| formula | symmetry | functional | log moment slope with log volume | hydrostatic bulk modulus [GPa] |
|---|---|---|---|---|
| CrCo2B4 | Immm | DFT-r2SCAN | 4.70 | 294 |